Simulation summary

With r2SCAN meta-GGA, we obtain for the Mn-Pd-Au compound MnPd2Au2 (space group C2/m, No. 12) a shear modulus of 45 GPa and a Young's modulus of 124 GPa.
With r2SCAN+U, we obtain for cobaltous oxide (space group P42/mnm, No. 136) a shear modulus of 27 GPa and a Young's modulus of 77 GPa. As measured, CoO (Fm-3m) has a shear modulus of 70 GPa. As measured, CoO (cubic, Fm-3m) has a Young's modulus of 186 GPa (polycrystal, 293 K, isotropic average from single-crystal data).